When rhombohedral gold indium sulfide (AuInS2) (R-3m) (300 K) is calculated with r2SCAN, the frequency at which the normalised accumulated lattice thermal conductivity for 100 nm crystallites reaches 50% is 51 1/cm and the frequency at which the normalised accumulated lattice thermal conductivity for 100 nm crystallites reaches 90% is 143 1/cm.

When free carriers (electrons) in orthorhombic ScNbPt2Sn2 intermetallic (Pmn21) is calculated with HSE06 with spin–orbit coupling, the thermoelectric power (TEP) at 900 K with doping of 1e+18 per cubic centimetre is -298 uV/K, the thermoelectric power (TEP) at 900 K with doping of 1e+19 per cubic centimetre is -504 uV/K, the thermoelectric power (TEP) at 900 K with doping of 1e+20 per cubic centimetre is -322 uV/K and the thermoelectric power (TEP) at 900 K with doping of 1e+21 per cubic centimetre is -154 uV/K.

When monoclinic magnesium zinc oxide (MgZn7O8) (Cm) (600 K) is calculated with r2SCAN, the heat-carrier mean free path (median) is 62 nm, the median v_g (heat carriers) is 2.7 km s⁻¹ and the median τ_ph (heat carriers) is 19 ps.

When tetragonal MnGa2O4 (manganese gallium oxide) (I-4) (300 K) is calculated with r²SCAN+U, the 100 × F_cubic/F_harmonic at classical thermal displacements is 18, the 4ph percentage of the scattering rate of heat-carrying modes is 8 and the off-diagonal contribution to lattice thermal conductivity in percent is 1.

When CaNiGa2 (Cmcm) is calculated with r2SCAN, the a-axis plasma energy is 5.2 eV, the plasma energy ħω_p in the b direction is 3.9 eV and the ω_p (E ∥ c) is 5.8 eV.

We ran r²SCAN with spin–orbit coupling on tetragonal CuGa2AsS2 (I-4m2) (remark: The undoped crystal's own electrons and holes change the coefficient by 10 μV/K or more up to 10¹⁹ per cm³ at 600 K and up to 10¹⁹ at 900 K, and the second set's often at heavier doping and lower temperature too. Those values, of which some even have their sign reversed, hang on the gap, and on giving electrons and holes the same relaxation time. r2SCAN usually makes a gap too narrow. HSE06 gives these bands a gap of 1.14 eV) and found that its intrinsic Seebeck coefficient along the a axis at 300 K is -413 uV/K, its intrinsic Seebeck coefficient along the a axis at 600 K is -202 uV/K, its intrinsic Seebeck coefficient along the a axis at 900 K is -136 uV/K, its intrinsic c-axis thermopower at 300 K is -439 uV/K, its intrinsic c-axis thermopower at 600 K is -209 uV/K and its intrinsic c-axis thermopower at 900 K is -146 uV/K.

When tetragonal Pt2CuAl intermetallic (P4/mmm) is calculated with r2SCAN, the Tc with μ* = 0.10 is 0.00 K and the Tc with μ* = 0.16 is 0.00 K.

When monoclinic InTeSe (P21/c) is calculated with r²SCAN and r²SCAN+rVV10, the total (electronic + ionic) dielectric constant is 22.0.